DFT results

[r²SCAN+rVV10] monoclinic AuC3NH5Cl (P21/m, #11): Au quadrupolar coupling magnitude = 827 MHz, highest ν_NQR(Au) = 414 MHz
[DFT (r2SCAN)] 24R-SiC: largest linear electro-optic coefficient = 0.39 pm/V, maximum n³r = 6.78 pm/V, maximum electro-optic figure of merit n³r/ε (ε along the field) = 0.67 pm/V
[DFT (r2SCAN)] SrGa2S4 (Fddd): effective mass of the electron polaron = 1.1 m_0, hole-polaron mass m_pol = 1.9 m_0
[DFT (r2SCAN)] orthorhombic ZrIrGa4 (Cmcm, #63), recoil-free γ-ray resonance absorption by iridium-193: electric quadrupole splitting at the iridium nucleus = 2.28 mm/s, principal component of the electric field gradient at the iridium site = 14.7 ×10²¹ V/m², EFG asymmetry parameter η at the Ir site = 0.13
[r²SCAN + spin-orbit coupling] tetragonal MnPd5P (P4/mmm, #123): local orbital moment on Mn for spin quantisation along the c axis = 0.014 μB, orbital magnetic moment of manganese with spins along the a axis = 0.014 μB
[r²SCAN+rVV10 shifted to the HSE06 gap] triclinic C10H10O2 (P-1, #2): reciprocal dispersive power = 7.0
[r²SCAN+rVV10] monoclinic NaBr2Cl6 (C2/c, #15): formation enthalpy = -0.52 eV/atom
[DFT (r2SCAN)] orthorhombic Sr6NiZn (Amm2, #38): principal component of the electric field gradient at the nickel site = 2.47 ×10²¹ V/m², EFG asymmetry parameter η at the Ni site = 0.67, Ni quadrupolar coupling magnitude = 9.68 MHz, highest ν_NQR(Ni) = 5.19 MHz, principal component of the electric field gradient at the zinc site = -6.66 ×10²¹ V/m², EFG asymmetry parameter η at the Zn site = 0.45